Calculated properties

the La-Ir-Zn-Ga compound La<sub>2</sub>Ir<sub>4</sub>ZnGa<sub>3</sub> (P-4m2) was studied in r²SCAN, where its electric field gradient asymmetry η at the lanthanum nucleus equals 0.91.
Within r²SCAN, the Ba-Ag-Au-Ga compound BaAgAuGa<sub>2</sub> (Imm2) is found to have an electric field gradient asymmetry η at the silver nucleus of 0.27.